Computed values

At the PBE0-D3(BJ) on r2SCAN+rVV10 geometries level, one NH3 molecule in amorphous TiSi₂O₆ network (remark: not checked against measurements; a learned potential made the glass; in some cells one of the path's saddles is unconfirmed, so the barrier may be too low, or a lower path may be missing, or counted from a lower form of the glass) shows a barrier to permeation (highest point of the easiest path through the glass, relative to the free gas, median over 5 cells) of 0.35 eV and a barrier to diffusion (highest point of the easiest path through the glass, relative to the lowest site, median over 5 cells) of 1.36 eV.